Simulation summary

We ran r²SCAN+U on NiTiO3 (R3c) (at 300 K) and found that its median free path of the heat carriers is 43 nm, its median speed of heat-carrying phonons is 3.9 km s⁻¹ and its median lifetime of heat-carrying phonons is 9.5 ps.
We ran r2SCAN on tetragonal Ca3BN3 (P4/mmm, No. 123) and found that its root-mean-square displacement of Ca along one axis at 298 K is 0.082 Å, its root-mean-square displacement of B along one axis at 298 K is 0.085 Å and its root-mean-square displacement of N along one axis at 298 K is 0.092 Å.
When HgZn3S4 (Pmn21) is calculated with r²SCAN with spin–orbit coupling, the undoped thermopower at 900 K with ∇T along a is -651 μV/K, the b-axis Seebeck coefficient αb (undoped, T = 900 K) is -646 μV/K and the intrinsic Scc(900 K) is -758 μV/K.
We ran r²SCAN and r²SCAN+rVV10 on orthorhombic Te2SeO7 (Pmn21, No. 31) and found that its largest linear electro-optic coefficient is 6.57 pm/V, its largest product of the cubed refractive index and the Pockels coefficient is 52.9 pm/V and its maximum electro-optic figure of merit n³r/ε (ε along the field) is 3.49 pm/V.